Computed values

AlSiP3 (space group Pnma), (001) surface plane, outermost layer 2 P, subsurface P, from the bulk band edges by r2SCAN => electron affinity 4.6 eV
ScInO3 (space group Pnma), (100) surface, ending in 2 O over O, from the bulk band edges by r2SCAN => electron affinity 2.5 eV
ordered Mg0.5Zn0.5Se (space group I-42d), (101) surface plane, outermost layer half a plane of Se, subsurface Zn, from the bulk band edges by HSE06 => electron affinity 4.3 eV
TiGeTe6 (space group C2/m), (100) surface plane, outermost layer 2 Te, subsurface 2 Te and Te, from the bulk band edges by r²SCAN+rVV10 => electron affinity 4.5 eV
Ti3SnO8 (space group Immm), (011) surface plane, outermost layer 2 O, subsurface TiSn, from the bulk band edges by HSE06 => electron affinity 5.3 eV
CaNbO4 (space group P-1), (001) surface plane, outermost layer 2 O, subsurface Ca, from the bulk band edges by HSE06 => electron affinity 4.3 eV
niobium(IV) oxide (space group I4_1/a), (100) surface plane, outermost layer 2 O, subsurface Nb, from the bulk band edges by HSE06 => electron affinity 4.4 eV
SrMn(SeO4)2 (space group R-3), (10-14) surface plane, outermost layer O, subsurface O and O, from the bulk band edges by HSE06 => electron affinity 4.0 eV
AgCuIn2Se4 (space group I-4), (001) surface, ending in half a plane of Se over AgIn, from the bulk band edges by HSE06 => electron affinity 4.3 eV
Cd4TeSe2S (space group I-42m), (110) surface plane, outermost layer Cd, subsurface 2 Se, from the bulk band edges by HSE06 => electron affinity 4.6 eV
Ag2MgSiS4 (space group I-4), (110) surface, ending in half a plane of AgMg over S, from the bulk band edges by HSE06 => electron affinity 4.0 eV
Ag2HgSnS4 (space group I-42m), (110) surface plane, outermost layer half a plane of Ag, subsurface S, from the bulk band edges by r²SCAN+rVV10 => electron affinity 6.0 eV